Calculated properties

Q: What does vdW-DF-cx give for W substituting for Ta in M-type LuTaO4 in C2/c (1 in 4) (remark: doubtful: it includes the strain energy of another functional's geometry)?
A: The substitution energy E<sub>sub</sub> is 3.67 eV.

Task: estimate the SevenNet-l3i5 (machine-learned potential) result for Zr substituting for Sc in ScTaO4 in C2/c (1 in 4).
Answer: substitution energy E<sub>sub</sub> 1.01 eV

Task: estimate the MACE-MPA-0+D3(BJ) (machine-learned potential) result for Bi substituting for Mo (site 2 of 3) in ordered W<sub>0.25</sub>Mo<sub>0.75</sub>S<sub>2</sub> in Pmm2, no. 25 (1 in every 6 substituted).
Answer: substitution energy E<sub>sub</sub> 6.22 eV

Task: estimate the r2SCAN result for Ni substituting for Co (next to 12 Co) in FeCo3 in P4/mmm (1 in 24).
Answer: substitution energy E<sub>sub</sub> 0.11 eV